Q: What does hybrid DFT (HSE06) give for the (110) surface of Nb3Ir4Zn (P4/mmm) (4.0 Å film) (remark: doubtful: it includes the strain energy of another functional's geometry)?
A: The surface energy is 2.5 J/m².

Q: What does SevenNet-0 (machine-learned potential) give for the (110) face of tetragonal Zr₄NO (I4₁md) (5.4-Å-thick slab)?
A: The surface energy is 1.8 J/m².

Q: What does DFT (LDA) give for the (110) surface of Mg3ZnAl (C2/m) (8.3 Å film) (remark: doubtful: it includes the strain energy of another functional's geometry)?
A: The surface energy is 0.8 J/m².

Task: estimate the DFT (LDA) result for the (010) face of orthorhombic SrCaGa₂ (Amm2) (4.1-Å-thick slab) (remark: doubtful: it includes the strain energy of another functional's geometry).
Answer: surface energy 0.8 J/m²

Q: What does EAM (force field) give for the (112̄0) face of hexagonal Ag₃Al (P6̄m2) (5.8-Å-thick slab)?
A: The surface energy is 1.1 J/m².

Task: estimate the hybrid DFT (HSE06) result for the (100) face of tetragonal SrMgZnGa₂ (I4̄m2) (4.4-Å-thick slab) (remark: doubtful: it includes the strain energy of another functional's geometry).
Answer: surface energy 0.8 J/m²

Q: What does AM05 give for the (001) surface of ScGe (I41/amd) (10.0 Å film) (remark: doubtful: it includes the strain energy of another functional's geometry)?
A: The surface energy is 1.1 J/m².

Q: What does SevenNet-0 (machine-learned potential) give for the (100) surface of Ba4Bi2O (I4mm) (7.8 Å film)?
A: The surface energy is 0.3 J/m².

Q: What does hybrid DFT (HSE06) give for the (001) face of tetragonal K₂UO₄ (I4/mmm) (19.8-Å-thick slab)?
A: The surface energy is 0.2 J/m².

Task: estimate the DFT-PBEsol result for the (110) face of tetragonal Ir₈Cu (I4/mmm) (11.4-Å-thick slab).
Answer: surface energy 3.3 J/m²

Task: estimate the HISS+SOC result for the (110) face of cubic Cs₂TiF₆ (Fm3̄m) (9.5-Å-thick slab) (remark: doubtful: it includes the strain energy of another functional's geometry).
Answer: surface energy 0.1 J/m²

Task: estimate the PET-MAD-S 1.6+D3(BJ) (machine-learned potential) result for the (100) face of tetragonal Zr₂TiO₆ (P4₂/mnm) (9.5-Å-thick slab).
Answer: surface energy 1.4 J/m²

Q: What does AM05 give for the (110) face of tetragonal NiAu₄ (I4/m) (13.4-Å-thick slab)?
A: The surface energy is 1.6 J/m².

Task: estimate the DFT (r2SCAN) result for the (101̄1) face of rhombohedral Zr₃O₂ (R3̄c) (9.2-Å-thick slab).
Answer: surface energy 1.8 J/m²

Task: estimate the hybrid DFT (HSE06) result for the (101̄0) face of hexagonal HfMo₂N₃ (P6₃22) (13.0-Å-thick slab) (remark: doubtful: it includes the strain energy of another functional's geometry).
Answer: surface energy 2.4 J/m²

Q: What does DFT (r2SCAN) give for the (0001) face of hexagonal RbMo₃Se₃ (P6₃/m) (8.9-Å-thick slab)?
A: The surface energy is 0.9 J/m².